Calculated properties

| formula | system | functional | remark | defect-induced initial-state ΔEB(Se 3d) for one atom at a distance of 3.2 Å from the defect center [eV] | defect-induced initial-state ΔEB(Se 3d) for one atom at a distance of 3.3 Å from the defect center [eV] | defect-induced O 1s BE shift without final-state effects (one atom 3.4 Å from the defect center, lower signed value of the 2 site types there) [eV] | initial-state ΔBE(O 1s) due to the defect (single atom, higher ΔBE of 2 site types 3.4 Å from defect center) [eV] | defect-induced initial-state ΔEB(Se 3d) for one atom at a distance of 3.4 Å from the defect center [eV] | defect-induced initial-state ΔEB(Se 3d) for one atom at a distance of 3.6 Å from the defect center [eV] |
|---|---|---|---|---|---|---|---|---|---|
| 1L WSe₂ covered by amorphous HfO₂ | Se vacancy with added 2 F (charge -2; 1.2 Å into the monolayer WSe2 from the interface; nearest its centre are F at 1.1 Å, F at 1.4 Å and W at 2.7 Å) in a stack | PBEsol on HSE06+D3(BJ) geometries | atoms' shifts narrowly missed their lab check; one small model of the interface | -0.50 | -0.33 | -0.45 | -0.33 | -0.34 | -0.30 |